When the Hf2TiN(10-10) surface (P63/mmc) is calculated with DFT-r2SCAN (remark: on (10−10), O next to Ti, H to Hf and Ti), the dissociation barrier of adsorbed H2O (r2SCAN) is 0.20 eV and the H2O dissociation TS energy (r2SCAN) is -0.912 eV.
When the (10-10) surface of Nb7Ru6B8 (P6/m) is calculated with DFT-r2SCAN (remark: on (10−10), O nearest to Nb, H to Ru), the dissociation barrier of adsorbed H2O (r2SCAN) is 0.17 eV and the H2O dissociation TS energy (r2SCAN) is -0.846 eV.